crystal	system	method	remark	result
bare TiN(100)	MoCl5 adsorbed on a full inhibitor layer of butylsilane (bound by SiH3(nBu) → SiC4H11* + ½ H2; 5.6 per nm²), less one molecule per cell,, 1.78 nm² cell	r2SCAN+rVV10	the adsorbed precursor is ionized, so this holds only at about one per cell	closest approach of the molecule's Cl to any inhibitor H atom 2.70 Å; height of the precursor Mo atom above the topmost heavy atom of the undisturbed layer 1.2 Å; Bader charge of the adsorbate -0.54 e
a-HfO2 with an OH site density of 6.7 sites/nm²	reaction HfCl4 → HfCl3* + Cl* at a full inhibitor layer of butyltrihydroxysilane (bound by Si(nBu)(OH)3 + OH* → SiC4H11O3* + H2O; 4.2 per nm²), less one molecule per cell,, surface cell area 1.19 nm², p = 10 Pa	transition-state theory on r2SCAN+rVV10	not checked against measurements; from a constrained structure, not a true saddle; one patch of a glass that a learned potential made; the inhibitors move aside, over an unknown barrier; the reference layer relaxed to a lower form; the top may be a constrained point on the way into the layer; with estimated vibrations	log10(A / s⁻¹) for the reaction from the adsorbed state at 250 °C 13.5; lg(k/s⁻¹) for the reaction starting from the adsorbed state, 250 °C 7.0
amorphous Al2O3 with 7.2 F per nm²	reaction F* + MoCl5 → Cl* + MoFCl4 at a full inhibitor layer of aniline (bound by aniline → aniline*; 0.9 per nm²), 1.11 nm² cell, gas at 10 Pa	transition-state theory on rev-vdW-DF2//r2SCAN+rVV10	not checked against measurements; from a constrained structure, not a true saddle; one patch of a glass that a learned potential made; the products lie above the transition state; the slab has a lower form; with estimated vibrations	Arrhenius activation energy of the reaction from the adsorbed state at 400 °C 0.67 eV; lg(k/s⁻¹) for the reaction starting from the adsorbed state, 400 °C 8.2; log10 of the reactive uptake coefficient at 400 °C -5.1
Si(100)-(2×1) surface with one NH2 and one H per dimer and all NH2 groups aligned on one side of the row	reaction MoCl5 → MoCl5* (in which the surface's Si-Si bond parts), 1.18 nm² surface unit cell	r2SCAN+rVV10	not checked against measurements; other bonds change too	energy change of reaction from isolated reactants to adsorbed products -1.59 eV
amorphous MoO3 with 4.1 OH/nm² (model of the native oxide on Mo)	reaction O-H* + Ru(PhEt)(Et-chd) → O-Ru(PhEt)(Et-chd·H)* (Ru(PhEt)(Et-chd) = (1-ethyl-1,4-cyclohexadiene)(ethylbenzene)ruthenium), surface cell area 1.46 nm², p = 10 Pa	transition-state theory on rev-vdW-DF2//r2SCAN+rVV10	this method missed its lab check on sticking probabilities; a lower path may exist; an upper limit; from a constrained structure, not a true saddle; one patch of a glass that a learned potential made; the product can fall back, so it assumes a further step that takes 1 s; with estimated vibrations	common logarithm of the net per-site reaction rate in s⁻¹ at 150 °C, competition from other reactions ignored -8.0; common logarithm of the net per-site reaction rate in s⁻¹ at 250 °C, competition from other reactions ignored -4.3; common logarithm of the net per-site reaction rate in s⁻¹ at 350 °C, competition from other reactions ignored -4.8; common logarithm of the net per-site reaction rate in s⁻¹ at 450 °C, competition from other reactions ignored -6.2
Ru(0001) (clean surface)	tricarbonyl(trimethylenemethane)ruthenium adsorbed on a full inhibitor layer of imidazole (bound by imidazole → C3H3N2* + ½ H2; 4.4 per nm²), less one molecule per cell,, 1.57 nm² surface unit cell	transition-state theory on r2SCAN+rVV10	not checked against measurements; with estimated vibrations	Arrhenius activation energy for molecular desorption (250 °C) 0.71 eV; log₁₀ of the Arrhenius prefactor for desorption of the intact molecule, in s⁻¹, at 250 °C 17.6; log10 of the molecular desorption rate constant in s⁻¹ at 150 °C 9.1; log10 of the molecular desorption rate constant in s⁻¹ at 250 °C 10.7; log10 of the molecular desorption rate constant in s⁻¹ at 350 °C 11.8
bare Cu(111)	reaction RuO4 → RuO4* (between the inhibitors) at a full inhibitor layer of thiophene (bound by thiophene → C4H3S* + ½ H2; 4.7 per nm²), 1.48 nm² cell	rev-vdW-DF2//r2SCAN+rVV10	not checked against measurements; the inhibitors move aside, over an unknown barrier; the top may be a constrained point on the way into the layer	saddle-point energy relative to the isolated reactants -0.23 eV
amorphous Si3N4 with 4.3 NH2 and 4.3 NH per nm², carrying the product of N-H* + MoO2(acac)2 → N-MoO2(acac)* + Hacac	H2 adsorbed, surface cell area 2.33 nm², p = 10 Pa	transition-state theory on r2SCAN+rVV10	not checked against measurements; one patch of a glass that a learned potential made; the precursor's own reaction is doubtful; the reference surface relaxed to a lower form; the slab has a lower form	common logarithm of the fraction of sites occupied by the intact molecule at equilibrium at 250 °C, disregarding reactions -7.4
disordered RuO2 layer on Ru(0001), with 3.8 OH per nm² (a model of ruthenium's native oxide), carrying the product of O-H* + MoOF4 → O-MoOF3* + HF	reaction MoOF3* + H2 → MoHF3(OH)*, 1.57 nm² surface unit cell	r2SCAN+rVV10	one patch of a glass that a learned potential made	length of the new H-O bond in the product 0.96 Å; length of the new Mo-H bond in the product 1.71 Å
amorphous SiO2 with 4.1 OH per nm²	H2 adsorbed on a full inhibitor layer of butyl(dimethylamino)dimethylsilane (bound by SiMe2(nBu)(NMe2) + H* → SiC6H15* + C2H7N; 2.1 per nm²), 1.45 nm² cell, gas at 10 Pa	transition-state theory on rev-vdW-DF2//r2SCAN+rVV10	r2SCAN+rVV10 missed its lab check on layers' densities and losses; one patch of a glass that a learned potential made; the slab has a lower form	common logarithm of the fraction of sites occupied by the intact molecule at equilibrium at 250 °C, disregarding reactions -9.7
NiSi(010) without adsorbates, in the Pnma convention that takes b as the shortest axis	reaction Ru(EtCp)2 → Ru(EtCp)* + EtCp* (Ru(EtCp)2 = bis(ethylcyclopentadienyl)ruthenium), 1.13 nm² surface unit cell	r2SCAN+rVV10	not checked against measurements; the slab has a lower form	energy change of reaction from isolated reactants to adsorbed products -3.23 eV
Mo(110) (clean surface)	reaction [C4H11O3Si]H* + MoO2Cl2 → [C4H11O3Si]MoO2Cl* + HCl at a full inhibitor layer of butyltrihydroxysilane (bound by Si(nBu)(OH)3 → SiC4H11O3* + ½ H2; 5.2 per nm²), surface cell area 1.54 nm², p = 10 Pa	transition-state theory on optB88-vdW//r2SCAN+rVV10	not checked against measurements; from a constrained structure, not a true saddle; the reference layer relaxed to a lower form; the top may be a constrained point on the way into the layer; with estimated vibrations	log10 of the reactive uptake coefficient at 400 °C -9.5
Co(0001) (clean surface)	reaction CoCp2 → C10H9Co* + H* (by C-H scission; CoCp2 = bis(cyclopentadienyl)cobalt) at a full inhibitor layer of butanethiol (bound by BuSH → C4H9S* + ½ H2; 6.1 per nm²), surface cell area 1.47 nm², p = 10 Pa	transition-state theory on rev-vdW-DF2//r2SCAN+rVV10	not checked against measurements; a surface atom is drawn up, over an unknown barrier; from a constrained structure, not a true saddle; its electronic state is in doubt; with estimated vibrations	lg(k/s⁻¹) for the reaction starting from the adsorbed state, 250 °C -42.4
W(110) (clean surface)	triisobutylaluminium adsorbed on a full inhibitor layer of butanethiol (bound by BuSH → C4H9S* + ½ H2; 6.1 per nm²), surface cell area 1.48 nm², p = 10 Pa	transition-state theory on r2SCAN+rVV10	not checked against measurements; with estimated vibrations	common logarithm of the fraction of sites occupied by the intact molecule at equilibrium at 250 °C, disregarding reactions -11.1
θ-TaN(0001), with a full layer of NH in the places of the next N	reaction N-H* + MoF6 → N-MoF5* + HF, 0.89 nm² cell	r2SCAN+rVV10	its electronic state is in doubt	net Bader charge of the reacting H atom at the TS 0.58 e; net Bader charge of the reacting Mo atom at the TS 2.92 e; net Bader charge of the reacting F atom at the TS -0.69 e
hydroxylated monoclinic ZrO2(-111), with 4.5 bridging OH per nm², carrying the product of O-H* + MoOCl4 → O-MoOCl3* + HCl	reaction MoOCl3* + H2 → MoHOCl2* + HCl, surface cell area 1.33 nm², p = 10 Pa	transition-state theory on rev-vdW-DF2//r2SCAN+rVV10	not checked against measurements	Arrhenius activation energy of the reaction from the adsorbed state at 250 °C 1.25 eV; lg(k/s⁻¹) for the reaction starting from the adsorbed state, 250 °C -0.5; log k_b (base 10, backward reaction, s⁻¹) at 250 °C 10.5; log10 of the reactive uptake coefficient at 250 °C -14.1